With r²SCAN+rVV10, we obtain for the band of the O-H stretch of hydrogen-bonded OH bonded to two Hf (the higher in wavenumber of 2 such; one mode per cell) at the reacting site after the step O-H* + SiCl4 → O-SiCl3* + HCl on hydroxylated (-111) face of monoclinic-phase HfO2 with singly coordinated OH at 2.3 nm⁻² and bridging OH at 2.3 nm⁻² (1.3 nm² per periodic cell) (remark: such values missed their lab check in r2SCAN+rVV10; the product may have lower forms; rough for a hydrogen-bonded group) a Morse estimate of the anharmonic vibrational wave number of 3197 cm^-1.